compound & space group & case & functional & remark & result & expt. \\
\hline
tetragonal Ti2Pt2GeSi & P-4m2, tetragonal & - & r²SCAN & doubtful & mean electronic relative permittivity 16.87; long-wavelength refractive index (mean over directions) 4.107 & - \\
wurtzite AlN & P63mc & -1.6% biaxial strain in the (10-10) plane & LDA & - & mean electronic relative permittivity 4.495 & unstrained AlN (P63mc): electronic permittivity = 4.6 \\
rock-salt PbTe & Fm-3m & +1% uniaxial strain along [001] & PBE & doubtful & mean electronic relative permittivity 26.02; long-wavelength refractive index (mean over directions) 5.101 & unstrained PbTe (Fm-3m): electronic permittivity = 32.8 (low temperature), refractive index = 5.63 (high-frequency optical limit) \\
TiO2 & Fd-3m & - & LDA & - & mean electronic relative permittivity 3.246; lowest optical phonon at the zone centre (negative if imaginary) 30.33 cm⁻¹ & TiO2 (rutile, P42/mnm): electronic permittivity = 7 (single crystal, direction not clearly stated) \\